DFT results

A (1 0 0) slab of tetragonal ordered In₀.₂Al₀.₈N [I4̄, no. 82] (14.2 Å thin film) was studied in MGGAC, where its ionisation energy equals 6.17 eV.
A neutral Hf vacancy (site 2 of 2) in a sheet of Hf3TiSe8 (36-atom cell, from the pure elements) was studied in DFT-HSE06 (remark: doubtful: it includes the strain energy of another functional's geometry), where its defect formation enthalpy ΔHf equals 9.00 eV.
N substituting for O in MgHOF [Pnma] (1 in 8) was studied in DFT-PBEsol, where its substitutional energy equals 5.43 eV.
A Zr atom occupying a Ti lattice site (site 2 of 3) in tetragonal Co4 Mo1 Ti5 [P4/mmm, no. 123] (substituted fraction x = 1/20) was studied in MACE-MPA-0 (machine-learned potential), where its substitutional energy equals 0.39 eV.
Within DFT-HSE06, a (1 1 0) slab of tetragonal Hf1 N5 Y4 [I4/m, no. 87] (5.3 Å thin film) is found to have a theoretical band gap of 0.00 eV.
Within BEEF-vdW, a neutral Mn vacancy in tetragonal Ga5 Mn1 Zr1 [P4/mmm, no. 123] (calculated in a cell of 28 atoms) is found to have a N(E) within ~0.4 eV of EF of 0.471 states/eV per atom, a spin polarisation of the electronic states near the Fermi level of -13.43 %, a M_tot per cell of 5.35 μ_B and a maximum local spin moment of 2.049 μ_B.
A (1 1 0) slab of monoclinic Rb1 S1 Tl1 [C2/m, no. 12] (12.6 Å thin film) was studied in HISS, where its theoretical Eg (direct) equals 2.116 eV.
Within TM, an ultrathin sheet of Hf1 Pt2 S3 Se3 is found to have a theoretical largest gap near EF of 0.822 eV and a theoretical HOMO-LUMO gap of 0.822 eV.
A (112̄0) slab of trigonal Al1 C1 N1 Si1 [P3m1, no. 156] (10.8 Å thin film) was studied in HSEsol, where its theoretical Eg (direct) equals 3.119 eV.
Within HISS, a slab model of the (101̄0) surface of Ag1 Cl6 Tl2 V1 (thickness: approx. 12 Å, indexing: ordered cell, substitution: I for outermost Cl) is found to have a magnetic moment per atom of 0.20 Bohr magnetons per atom.
The (100) surface of ScSeS [P21] (11.0 Å film) was studied in r²SCAN+D3(BJ)-ATM (remark: doubtful: it includes the strain energy of another functional's geometry), where its surface energy per unit area equals 0.75 J m-2.
monoclinic Bi4 S1 Se1 Te4 [P2/m, no. 10] was studied in rev-vdW-DF2, where its G_VRH equals 19.83 GPa, its Hill-averaged Young's modulus equals 49.39 GPa, its highest Gamma-point phonon wavenumber of the calculated cell equals 174.0 cm^-1, its energy of mixing ΔE_mix (reference states: Bi₂Te₂Se and Bi₂Te₂S, both in space group R3̄m) equals 2.290 meV/atom and its Poisson's ratio νH in the Hill approximation equals 0.245.